According to DFT (PBEsol), TaSi3C2Ge2 [P3m1, trigonal] (at 4 GPa) has a density of states within about 0.2 eV of the Fermi level of 0.240 states/eV per atom.
At the DFT-LDA level, ReSTe [P-6m2, hexagonal] (at 6 GPa) shows a density of states within about 0.2 eV of the Fermi level of 0.820 states/eV per atom and a largest spin moment on one atom of 0.000 μB.
According to revPBE, a two-dimensional crystal of ReSSe has a density of states within about 0.2 eV of the Fermi level of 0.587 states/eV per atom.
At the DFT-LDA level, EuCd2P2 [P-3m1, trigonal] (at 6 GPa) (remark: doubtful) shows a density of states within about 0.2 eV of the Fermi level of 0.208 states/eV per atom and a spin polarisation near the Fermi level of 85.20 %.
According to DFT (PBEsol), SnPbSi2Ge4 [Fmm2, orthorhombic] (-4.5% biaxial strain in the (001) plane, other dimensions held) has a density of states within about 0.2 eV of the Fermi level of 0.056 states/eV per atom, an energy relative to the unstrained cell of 50.91 meV/atom and a mean in-plane stress, positive in tension of -7.767 GPa.
According to DFT (PBE), Pt4SiGe3 [Pm, monoclinic] (-2.4% biaxial strain in the (001) plane) has a density of states within about 0.2 eV of the Fermi level of 0.476 states/eV per atom, an energy relative to the unstrained cell of 8.147 meV/atom and a mean in-plane stress, positive in tension of -2.724 GPa.
According to DFT (PBEsol), NbMoGe2Si2 [F222] has a density of states within about 0.2 eV of the Fermi level of 0.456 states/eV per atom.
According to r2SCAN+rVV10, Si3GeSn2 [Imm2, orthorhombic] (+3% uniaxial strain along [010], other dimensions held) has a density of states within about 0.2 eV of the Fermi level of 0.079 states/eV per atom.
At the PBE+D3(BJ) level, NbWS3Se [P3m1, trigonal] (-1% biaxial strain in the (0001) plane) shows a density of states within about 0.2 eV of the Fermi level of 0.456 states/eV per atom, an energy relative to the unstrained cell of 3.355 meV/atom and a mean in-plane stress, positive in tension of -2.613 GPa.
According to DFT (PBE), B1 ZrN has a density of states within about 0.2 eV of the Fermi level of 0.339 states/eV per atom, a mean Fermi velocity of 10.06 10⁵ m/s, a shear modulus (Hill average) of 151.9 GPa, a Young's modulus (Hill average) of 379.2 GPa, an elastic constant C11 of 536.4 GPa and an elastic constant C12 of 108.1 GPa. As measured, it has a shear modulus of 153 GPa (rock salt, average shear modulus), a Young's modulus of 510 GPa (fcc), a C11 of 471 GPa (rock salt) and a C12 of 88 GPa (rock salt).
According to BLYP, VMn2Tl [Fm-3m, cubic] (remark: doubtful) has a density of states within about 0.2 eV of the Fermi level of 0.739 states/eV per atom, a mean Fermi velocity of 3.025 10⁵ m/s, a spin polarisation near the Fermi level of -16.07 % and a largest spin moment on one atom of 3.254 μB.
At the PBE+D3(BJ) level, Ge2S2SeTe [P3m1] shows a density of states within about 0.2 eV of the Fermi level of 0.408 states/eV per atom.
At the DFT (PBE) level, SbAl [I41/amd] shows a density of states within about 0.2 eV of the Fermi level of 0.526 states/eV per atom, a mean Fermi velocity of 10.34 10⁵ m/s, a Drude plasma energy (mean over directions) of 8.443 eV, a Drude plasma energy (in the basal plane) of 9.041 eV, a Drude plasma energy (along c) of 7.099 eV and a resistivity times mean free path, ρλ (mean over directions) of 8.206 10⁻¹⁶ Ω m².
According to DFT (PBE), GaS [Fm-3m] (on the lattice of GaSe) has a density of states within about 0.2 eV of the Fermi level of 0.525 states/eV per atom.
According to DFT (PBE), CuO [P4_2/mmc, tetragonal] (at 8 GPa) has a density of states within about 0.2 eV of the Fermi level of 0.556 states/eV per atom and a mean Fermi velocity of 2.996 10⁵ m/s.
According to DFT (PBEsol), IrCoAl2 [P4/mmm, tetragonal] (+2% uniaxial strain along [110], other dimensions held) has a density of states within about 0.2 eV of the Fermi level of 0.308 states/eV per atom, a mean Fermi velocity of 4.059 10⁵ m/s, a spin polarisation near the Fermi level of 16.09 %, a largest spin moment on one atom of 0.282 μB, an energy relative to the unstrained cell of 5.734 meV/atom and a uniaxial stress, positive in tension of 7.453 GPa.